According to DFT (r2SCAN), an In atom (neighbours O at 2.03, 2.06, 2.10 and 2.16 Å; nearest metal Ga at 3.19 Å; 4.99 Å from the defect) at an O vacancy (charge +1; the missing O was bonded to 1 In and 2 Ga; nearest metals In at 1.9 Å, Ga at 1.9 Å, Ga at 2.3 Å, Ga at 3.1 Å and Ga at 3.7 Å) in amorphous InGaO_x (In/Ga = 1/2) (remark: not checked against measurements; a learned potential made the glass; this method's Ga and In couplings were 30 to 70% too small in two measured radicals; the isotropic part lacks core polarization; this form is never the stable one in HSE06) has a ¹¹⁵In Fermi contact hyperfine coupling of 113 MHz, a principal hyperfine parameter Aii of ¹¹⁵In (smallest in magnitude) of 109 MHz, a middle eigenvalue of the In-115 hyperfine matrix (ordered by magnitude) of 109 MHz and a ¹¹⁵In hyperfine coupling tensor principal component (largest in magnitude) of 122 MHz.
According to DFT (r2SCAN), an In atom (neighbours O at 2.06, 2.12, 2.16, 2.18 and 2.24 Å; nearest metal Zn at 2.92 Å; 4.49 Å from the defect) at interstitial H (charge 0; as a hydroxyl; nearest metals Ga at 2.1 Å, Ga at 2.4 Å, Zn at 2.4 Å, Ga at 2.6 Å and Ga at 3.3 Å) in amorphous In-Ga-Zn oxide (In:Ga:Zn = 1:4:1) (remark: not checked against measurements; a learned potential made the glass; it may ionize in a larger cell; this method's Ga and In couplings were 30 to 70% too small in two measured radicals; the isotropic part lacks core polarization; this form is never the stable one in HSE06) has a ¹¹⁵In Fermi contact hyperfine coupling of 58.8 MHz, a principal hyperfine parameter Aii of ¹¹⁵In (smallest in magnitude) of 58.5 MHz, a middle eigenvalue of the In-115 hyperfine matrix (ordered by magnitude) of 58.9 MHz and a ¹¹⁵In hyperfine coupling tensor principal component (largest in magnitude) of 59.2 MHz.
According to DFT (r2SCAN), an In atom (neighbours O at 2.14, 2.15, 2.15, 2.15, 2.18 and 2.46 Å; nearest metal In at 3.23 Å; 3.75 Å from the defect) at interstitial H (charge 0; as H on metal; nearest metals Zn at 1.7 Å, In at 2.7 Å, In at 2.9 Å, Zn at 2.9 Å and In at 3.5 Å) in amorphous indium gallium zinc oxide with an atomic ratio of In:Ga:Zn = 5:1:3 (remark: a learned potential made the glass; the structure isn't a minimum in HSE06; this method's Ga and In couplings were 30 to 70% too small in two measured radicals; the isotropic part lacks core polarization; this form is never the stable one in HSE06) has a ¹¹⁵In Fermi contact hyperfine coupling of -21.5 MHz, a principal hyperfine parameter Aii of ¹¹⁵In (smallest in magnitude) of -21.1 MHz, a middle eigenvalue of the In-115 hyperfine matrix (ordered by magnitude) of -21.2 MHz and a ¹¹⁵In hyperfine coupling tensor principal component (largest in magnitude) of -22.1 MHz.
At the DFT (r2SCAN) level, an In atom (neighbours O at 2.07, 2.10, 2.17, 2.19 and 2.44 Å; nearest metal Ga at 3.13 Å; 2.13 Å from the defect) at an O vacancy (charge +1; the missing O was bonded to 1 In and 2 Ga; nearest metals Ga at 1.8 Å, In at 2.1 Å, Ga at 2.6 Å, Ga at 3.4 Å and Ga at 3.7 Å) in amorphous indium gallium zinc oxide with an atomic ratio of In:Ga:Zn = 2:3:1 (remark: not checked against measurements; a learned potential made the glass; this method's Ga and In couplings were 30 to 70% too small in two measured radicals; the isotropic part lacks core polarization; this form is never the stable one in HSE06) shows a ¹¹⁵In Fermi contact hyperfine coupling of 1597 MHz, a principal hyperfine parameter Aii of ¹¹⁵In (smallest in magnitude) of 1552 MHz, a middle eigenvalue of the In-115 hyperfine matrix (ordered by magnitude) of 1559 MHz and a ¹¹⁵In hyperfine coupling tensor principal component (largest in magnitude) of 1681 MHz.